Computed values

With r²SCAN+rVV10, we obtain for a shorted capacitor of polar (Pca21) Hf0.5Zr0.5O2 (001) between Co-ended CoSi2(001) electrodes (8 cation planes thick, ordered alloy, fluorite-type CoSi2 strained to fit the film, abrupt single-domain model, polarization counted from cubic fluorite, polarized from bottom to top, with one O vacancy in the outermost layer at the top interface, one per 53 Å², neutral cell, planes counted from the interface that the polarization points away from) (remark: not checked against measurements; the electrode is strained by up to 5.1%) a mean cation Bader charge in cation plane 7 of 2.67 e and a mean cation Bader charge in cation plane 8 of 2.31 e.
With ωB97M-V//ωB97X-D3(BJ), we obtain for SiOCl⁺ formation from gas-phase SiOCl₂ (e⁻ + SiOCl₂ → SiOCl⁺ + Cl + 2e⁻) (remark: not checked against measurements) a thermochemical threshold energy at 0 K of 13.62 eV.
With harmonic transition-state theory on RPBE//rev-vdW-DF2, we obtain for H₂O* → OH* + H* on W(110) a log10 of the forward rate constant in s⁻¹ (200 °C) of 7.5, a log10 of the forward rate constant in s⁻¹ (300 °C) of 8.4, a log10 of the forward rate constant in s⁻¹ (400 °C) of 8.9, a log10 of the backward rate constant in s⁻¹ (300 °C, per site at unit coverages) of -0.9 and a log10 of the reaction probability per collision from the gas (300 °C) of -4.4.
Calculations on a pair made of Si substituting for Hf and a Cu interstitial defect in monoclinic hafnium oxide (P2₁/c) (energetically preferred configuration in each charge state) with DD-r²SCAN (remark: the supercell may bias an open shell's anisotropy; not checked against measurements) yield a slope of the formation energy with tensile biaxial strain in the (001) plane (charge +2, Fermi level at the valence band top) of 176 meV/% and a slope of the formation energy with tensile strain under uniaxial stress along [100] (charge +2, Fermi level at the valence band top) of 97 meV/%.
Calculations on the reaction MoF6 → MoF5* + F* at a full inhibitor layer of bis(dimethylamino)dimethylsilane (bound by SiMe2(NMe2)2 + H* → SiC4H12N* + C2H7N; 2.1 per nm²) on amorphous SiO₂ surface bearing 4.1 OH groups per nm² (10 Pa gas pressure, 1.45 nm² cell) with transition-state theory on rev-vdW-DF2//r²SCAN+rVV10 (remark: not checked against measurements; a product has no bond to the surface, and might desorb; one patch of a glass that a learned potential made; the product can fall back, so it assumes a further step that takes 1 s; the slab has a lower form; with estimated vibrations) yield a log10 of the net rate per site in s⁻¹, ignoring competing reactions (250 °C) of -14.4, a log10 of the net rate per site in s⁻¹, ignoring competing reactions (400 °C) of -11.3 and a log10 of the net rate per site in s⁻¹, ignoring competing reactions (550 °C) of -10.0.
Calculations on a Zn atom (bonded to 4 O; 3.24 Å from the defect) at an O vacancy holding two H (charge 0; as two H on metals; the missing O was bonded to 2 In, 1 Ga and 1 Zn; nearest metals Ga at 2.1 Å, In at 2.2 Å, Zn at 2.3 Å, In at 2.5 Å and Zn at 3.2 Å) in amorphous InGaZnO4 with r2SCAN (remark: such values missed their lab check; a learned potential made the glass; the sign means little, as η is near 1) yield a quadrupole coupling C_Q of ⁶⁷Zn of -22.4 MHz and a field-gradient asymmetry η of 0.93.
Calculations on the gas-phase dissociative ionization e⁻ + Ir(MeCp)(C2H4)2 → Ir(C2H4)2⁺ + MeCp + 2 e⁻ with PBE0-D3(BJ)//ωB97X-D3(BJ) (remark: not checked against measurements; a ground state's spin is unsure) yield a thermochemical threshold energy at 0 K of 11.16 eV.
With ωB97M-V/SMD//B3LYP-D4 with no outer waters, we obtain for the [Si(C₄H₃O₆)(OH)₃]²⁻ dianion in the aqueous phase (trigonal bipyramidal, singlet, ligand bound by 1 alcohol O and 1 carboxyl O, protonated at alcohol O; ligand, in any protonation state: L-tartrate) a HOMO energy of -9.588 eV, a LUMO energy (may be a diffuse state) of 0.840 eV, a continuum solvation energy of -790.2 kJ/mol and a dipole moment (about the center of mass) of 10.07 D.